Simulation summary

Q: What does r²SCAN give for anatase-type ZrO$_{2}$(102) surface [I4$_{1}$/amd, #141]?
A: The surface formation energy is 1.22 J/m2.
As measured, ZrO2 (phase not stated) has a mean surface energy of 0.6 J/m².

Task: estimate the r²SCAN result for tetragonal LiNbFe$_{2}$SiP [P4/nmm, #129].
Answer: E$_{form}$ -0.56 eV per atom

Q: What does derived from VASP (SCAN) and from the RPA on formation and cohesion (on r²SCAN's orbitals) give for monoclinic strontium scandium zirconium arsenide (SrScZrAs$_{3}$) [P2$_{1}$/m, #11]?
A: The abs(ΔE$_{f}$(RPA) − ΔE$_{f}$(DFT)) is 0.06 eV per atom.

Task: estimate the r²SCAN+rVV10 result for hexagonal tantalum cobalt arsenide (TaCo$_{2}$As$_{3}$) [P$\bar{6}$m2, #187].
Answer: calculated density 9.86 g/cc, energy relative to the most stable decomposition products 59 meV per atom, cohesive energy (E$_{coh}$) 4.92 eV per atom and total DOS at the Fermi energy 0.51 per eV per atom

Q: What does r²SCAN+D4 give for trigonal lanthanum platinum bismuth antimonide (La$_{2}$PtBiSb) [P3m1, #156]?
A: The atomic volume is 30.1 Å^3/atom.

Task: estimate the r²SCAN result for the (100) surface plane of monoclinic magnesium manganese nitride (MgMn$_{2}$N$_{2}$) [C2/m, #12].
Answer: surface formation energy 1.69 J/m2

Q: What does r²SCAN give for tetragonal intermetallic ZrFe$_{4}$Al$_{8}$ [I4/mmm, #139]?
A: The bulk modulus B is 128 GPa.

Q: What does r²SCAN give for CrV2O7 [I-4m2]?
A: The atomic volume is 11.1 Å^3/atom.